Calculated properties

c-silicon, substitutional sulfur dopant adjacent to a substitutional gold dopant, charge -1, atom: Au with 3 Si at 2.34 Å and 1 S at 2.73 Å, part of the defect / PBEsol ΔSCF on r²SCAN geometries (remark: such values missed their lab check, which had only other elements; the reference defect: the ground state's spin is unsure; one k-point can split like atoms by about 0.3 eV; the frozen core may make Au's shifts too large; less sure, as charge may have moved towards the hole) / Au 4f core-level binding energy shift relative to substitutional Au on the Si site in charge state -1: -0.78 eV
monoclinic hafnium oxide (P21/c), gold atom occupying a hafnium lattice site, charge +1, atom: Au with 6 O at 1.97 to 2.11 Å, part of the defect / HSE06 ΔSCF on r²SCAN geometries (remark: such values missed their lab check, which had only other elements; the frozen core may make Au's shifts too large) / Au 4f core-level binding energy shift relative to substitutional Au on the Hf site in charge state -3: 5.60 eV